Simulation summary

formula & case & functional & remark & EB(Al 2p3/2) (adsorbate-free surface E_vac = 0, calibrated to one experimental line) [eV] \\
\hline
hydroxylated α-Al2O3(0001) termination with 15.3 μ-OH/nm² & surface Al atom (bonded to 5 O; 1.4 Å below the adsorbate-free surface's top heavy atom) beside intact adsorbed WF6, surface coverage 0.73 nm⁻² & r2SCAN ΔSCF on r2SCAN+rVV10 geometries & its lab check passed, but had no case like this; its calibration, in a metal, may not carry over; a bond of the surface opens & 78.01 \\